Calculated properties

| Crystal | System | Functional | Remark | Result |
|---|---|---|---|---|
| amorphous InGaZnO4 (cooled at 3 K/ps) | Zn atom (bonded to 4 O; 3.48 Å from the defect) at interstitial H (charge -1; as a hydroxyl; nearest metals Zn at 2.3 Å, Ga at 2.3 Å, In at 2.5 Å, Ga at 2.8 Å and In at 2.8 Å) | r2SCAN | such values missed their lab check; a learned potential made the glass; it may ionize in a larger cell; metals trap two of the electrons, and in HSE06 such forms are almost never as stable as charge +1 | ⁶⁷Zn quadrupolar coupling constant C_Q 5.8 MHz; quadrupolar asymmetry parameter ηQ 0.82 |
| amorphous multicomponent oxide with In, Ga and Zn cations in a mole ratio of 2:1:2 | Zn atom (bonded to 4 O; 3.57 Å from the defect) at an O vacancy holding one H (charge -1; as H on metal; the missing O was bonded to 3 In; nearest metals In at 2.1 Å, In at 2.1 Å, In at 2.2 Å, Ga at 3.3 Å and In at 3.3 Å) | r2SCAN | such values missed their lab check; a learned potential made the glass; metals trap two of the electrons, and in HSE06 such forms are almost never as stable as charge +1 | ⁶⁷Zn quadrupolar coupling constant C_Q 15.3 MHz; quadrupolar asymmetry parameter ηQ 0.30 |
| amorphous multicomponent oxide with In, Ga and Zn cations in a mole ratio of 2:1:1 | Zn atom (bonded to 4 O; 2.85 Å from the defect) at interstitial H (charge +1; as a hydroxyl; nearest metals Ga at 2.5 Å, Zn at 2.6 Å, In at 2.7 Å, Zn at 2.8 Å and In at 3.0 Å) | LAK on r²SCAN geometries | such values missed their lab check; a learned potential made the glass; includes a lasting rearrangement of the glass | ⁶⁷Zn quadrupolar coupling constant C_Q -37.0 MHz |
| amorphous oxide of Ga and Zn in the atomic ratio 1:5 | Zn atom (with a share of the trapped electrons; neighbours O at 1.95, 1.97 and 2.16 Å; nearest metal Zn at 2.55 Å; 1.59 Å from the defect) at an O vacancy (charge 0; the missing O was bonded to 4 Zn; nearest metals Zn at 1.6 Å, Zn at 1.7 Å, Zn at 1.7 Å, Zn at 1.9 Å and Zn at 3.7 Å) | LAK on r²SCAN geometries | such values missed their lab check; a learned potential made the glass | ⁶⁷Zn quadrupolar coupling constant C_Q 18.7 MHz; quadrupolar asymmetry parameter ηQ 0.29 |
| amorphous oxide of Ga and Zn in the atomic ratio 1:1 | Zn atom (bonded to 4 O and 1 H; to 4 O without the defect; 1.86 Å from the defect) at interstitial H (charge -1; as H on metal; nearest metals Zn at 1.6 Å, Zn at 1.9 Å, Ga at 2.2 Å, Ga at 3.0 Å and Ga at 3.1 Å) | HSE06 on r²SCAN geometries | such values missed their lab check; a learned potential made the glass; usually not the lowest form at this charge | ⁶⁷Zn quadrupolar coupling constant C_Q 16.0 MHz |
| amorphous In-Ga-Zn oxide (In:Ga:Zn = 5:1:3) | Zn atom (bonded to 4 O at 1.92 to 2.01 Å), defect-free, quenched sample 1 | HSE06 on r²SCAN geometries | such values missed their lab check; a learned potential made the glass; the sign means little, as η is near 1 | ⁶⁷Zn quadrupolar coupling constant C_Q 16.5 MHz |
| amorphous oxide of In and Zn in the atomic ratio 1:5 | Zn atom (bonded to 4 O; 3.40 Å from the defect) at an O vacancy holding one H (charge -1; as H on metal; the missing O was bonded to 1 In and 3 Zn; nearest metals Zn at 1.8 Å, Zn at 2.2 Å, In at 2.3 Å, Zn at 2.5 Å and Zn at 3.1 Å) | HSE06 on r²SCAN geometries | such values missed their lab check; a learned potential made the glass; it may ionize in a larger cell; metals trap two of the electrons, and in HSE06 such forms are almost never as stable as charge +1 | ⁶⁷Zn quadrupolar coupling constant C_Q 16.3 MHz |
| amorphous multicomponent oxide with In, Ga and Zn cations in a mole ratio of 1:1:2 | Zn atom (bonded to 5 O; 3.59 Å from the defect) at an O vacancy (charge +2; the missing O was bonded to 2 Ga and 1 Zn; nearest metals Ga at 2.1 Å, Zn at 2.4 Å, Zn at 3.1 Å, Ga at 3.2 Å and Zn at 3.5 Å) | LAK on r²SCAN geometries | such values missed their lab check; a learned potential made the glass; the sign means little, as η is near 1 | ⁶⁷Zn quadrupolar coupling constant C_Q 19.0 MHz |
| amorphous multicomponent oxide with In, Ga and Zn cations in a mole ratio of 2:2:1 | Zn atom (neighbours O at 1.93, 1.96, 1.99 and 2.08 Å; nearest metal Ga at 2.87 Å; 2.43 Å from the defect) at interstitial H (charge +1; as a hydroxyl; nearest metals Zn at 2.4 Å, In at 2.6 Å, In at 2.7 Å, Zn at 2.8 Å and Ga at 2.9 Å) | r2SCAN | such values missed their lab check; a learned potential made the glass | ⁶⁷Zn quadrupolar coupling constant C_Q 19.2 MHz; quadrupolar asymmetry parameter ηQ 0.63 |
| amorphous oxide of Ga and Zn in the atomic ratio 1:2 | Zn atom (bonded to 3 O and 1 H; to 4 O without the defect; 1.56 Å from the defect) at an O vacancy holding one H (charge -1; as H on metal; the missing O was bonded to 2 Ga and 1 Zn; nearest metals Zn at 1.6 Å, Ga at 1.8 Å, Zn at 3.0 Å, Ga at 3.2 Å and Zn at 3.3 Å) | HSE06 on r²SCAN geometries | such values missed their lab check; a learned potential made the glass; metals trap two of the electrons, and in HSE06 such forms are almost never as stable as charge +1 | ⁶⁷Zn quadrupolar coupling constant C_Q -19.1 MHz |
| amorphous multicomponent oxide with In, Ga and Zn cations in a mole ratio of 1:3:6 | Zn atom (bonded to 5 O; to 4 O without the defect; 3.76 Å from the defect) at interstitial H (charge -1; as H on metal; nearest metals Ga at 1.6 Å, Zn at 1.9 Å, Zn at 2.6 Å, Ga at 2.7 Å and Ga at 3.1 Å) | r2SCAN | such values missed their lab check; a learned potential made the glass; usually not the lowest form at this charge | ⁶⁷Zn quadrupolar coupling constant C_Q 23.5 MHz; quadrupolar asymmetry parameter ηQ 0.61 |
| amorphous In-Ga-Zn oxide (In:Ga:Zn = 1:1:4) | Zn atom (bonded to 3 O; to 4 O without the defect; 1.52 Å from the defect) at an O vacancy (charge 0; the missing O was bonded to 1 Ga and 3 Zn; nearest metals Zn at 1.5 Å, Ga at 1.6 Å, Zn at 2.2 Å, Zn at 2.6 Å and Zn at 2.8 Å) | LAK on r²SCAN geometries | such values missed their lab check; a learned potential made the glass; includes a lasting rearrangement of the glass | ⁶⁷Zn quadrupolar coupling constant C_Q 25.3 MHz |